Simulation summary

ωB97X-V gives the prereaction complex for the ligand exchange WH3(O)F(g) + BH3(g) → WH4(O)(g) + BH2F(g) (singlet spin state) a tungsten–fluorine distance for the bond that the reaction cleaves of 1.88 Å, a MBO(W–F) for the bond broken during the reaction of 0.94, a boron–hydrogen distance for the bond that the reaction cleaves of 1.24 Å, a MBO(B–H) for the bond broken during the reaction of 0.76, a d(W–H) for the bond formed by the reaction of 2.15 Å and a Mayer bond order of the W–H bond formed in the reaction of 0.18. ωB97X-D3(BJ) gives the pre-reactive complex for the protonolysis reaction W(OH)2F4 + H2O → W(OH)3F3 + HF in the gas phase (singlet spin state) a tungsten–fluorine distance for the bond that the reaction cleaves of 1.90 Å, a MBO(W–F) for the bond broken during the reaction of 0.90, a hydrogen–oxygen distance for the bond that the reaction cleaves of 0.97 Å, a MBO(H–O) for the bond broken during the reaction of 0.97, a d(W–O) for the bond formed by the reaction of 3.76 Å and a Mayer bond order of the W–O bond formed in the reaction of 0.03. ωB97X-D3(BJ) gives the gas-phase protolysis WHF5 + H2 → WH2F4 + HF a R_W–F (reacting bond in reactant 1) of 1.84 Å, a MBO of the reacting W–F bond in reactant 1 of 1.08, a q_Hirshfeld(W) in the first reactant of 0.91 e, a reacting H–H bond distance in reactant 2 of 0.76 Å and a Mayer bond order of the reacting H–H bond in the second reactant of 1.00. ωB97X-D3(BJ) predicts that an intermediate complex in the ligand exchange W(CH3)3F3 + Al(CH3)3 → W(CH3)4F2 + Al(CH3)2F in the gas phase (S = 0, new bonds formed and old bonds not yet broken) has a tungsten–fluorine distance for the bond that the reaction cleaves of 2.20 Å, a MBO(W–F) for the bond broken during the reaction of 0.30, an aluminum–carbon distance for the bond that the reaction cleaves of 2.16 Å, a MBO(Al–C) for the bond broken during the reaction of 0.49, a d(W–C) for the bond formed by the reaction of 2.40 Å and a Mayer bond order of the W–C bond formed in the reaction of 0.58.